Crystal, Space group, Case, Theory, Result
Sr2Sc2O5, C2/m, K on Sr's site, "r²SCAN, against HSE06's band edges", "energy of the defect's acceptor level (E_VBM = 0) 1.21 eV; deepest defect transition level, from the nearer of the VBM and CBM 1.21 eV"
TiCrSbO₆, P4₂nm, "ion: Li, by: interstitial, directions: 1", "HSE06 (on a learned potential's structures, which DFT didn't relax again where its forces were small, with any size correction from that potential's own relaxations, and in HSE06's lattice)", lowest barrier to long-range interstitial Li migration with the HSE06 hybrid functional 0.697 eV
InLuO₃, Ibca, -, r2SCAN, magnetic moment 0.00 μB per atom
Sb₂N₅F₁₁, C2/c, -, r²SCAN+rVV10, mass per unit volume 3.44 g/cc; energy above the convex hull of competing phases 128 meV per atom; E_coh 3.74 eV/atom